an O vacancy near the interface of Al2O3 on cation-terminated In0.5Ga0.5As(001), 3.3 Å into the amorphous Al2O3 from interface 2, the lower cation-terminated (001) face of In0.5Ga0.5As against Al2O3, at a site bonded to 3 Al; TASK (remark: one site in one model; shallow levels aren't counted; a nearby site is lower; a lower state of another sort isn't counted; a lower structure may be missing); stable charge across the gap of In0.5Ga0.5As 2 e